Calculated properties

According to HSE06, a sheet of Bi2Se3 (+2% biaxial strain in its plane) has a calculated band gap of 1.2 eV.
At the PBEsol level, orthorhombic Hf1 N2 Ti1 [Pmmn] shows a density of states within about 0.2 eV of the Fermi level of 0.374 states/eV per atom.
At the HSE06@PBE level, a sheet of InSe (+1.5% biaxial strain in its plane) shows a calculated band gap of 2.1 eV.
At the PET-OMat-S (machine-learned potential) level, monoclinic Cu1 Mn1 O1 S1 [Pm] (remark: doubtful) shows a bulk modulus of 77 GPa.